DFT results

crystal & case & method & remark & result \\
\hline
Al2SiO5 with an amorphous structure & reaction Si-O + NH3 → Si-NH2 + H-O of one molecule with one Si-O bond, at a representative 1.66 Å Si–O bond, with the attacked Si coordinated by 4 O, and the leaving O by 1 Si and 2 Al at 106° and 116° to that bond & PBE0-D3(BJ) on r2SCAN+rVV10 geometries & the same calculation in r2SCAN+rVV10 missed its lab check on reaction energies; a learned potential made the glass; other bonds change too; the search is unsure in glasses with a metal; the attacked bond doesn't fully break & ΔE_r with respect to the isolated gas molecule and the empty glass host (exothermic if < 0) 1.12 eV \\
hydroxylated monoclinic ZrO2(-111), with 4.5 bridging OH per nm² & reaction MoO2Br2 → MoO2Br* + Br*, 1.33 nm² cell & HSE06-D3(BJ)//r2SCAN+rVV10 & not checked against measurements & reaction energy with the products still adsorbed, referenced to the separated reactants -2.90 eV \\